crystal, space group, case, method, result, observed
LaMnAl, Imma, -, DFT (PBEsol), DOS near EF (about ±0.2 eV) 0.985 states/eV per atom; maximum atom-resolved spin moment 3.106 Bohr magnetons, -
GaBPAs, R3m, "+2.4% biaxial strain in the (0001) plane, other dimensions held", hybrid DFT (HSE06), lowest zone-center optical phonon frequency (negative if imaginary) 107.3 1/cm, -
CO2, Pbcn, -, HSE06+D3, lattice constant c 5.949 Å; density ρ 1.574 g/cm^3; average nearest-neighbor distance ⟨dNN⟩ 1.162 Å; d_min(O–first shell) 1.162 Å; maximum first-shell bond length around oxygen 1.162 Å, "CO2 (solid, Pa-3): density = 1.627 g/cm³ (143 K)"
Sc4CoAu2Ga, R-3m, -, DFT (r2SCAN), calculated energy gap 0.00 eV, -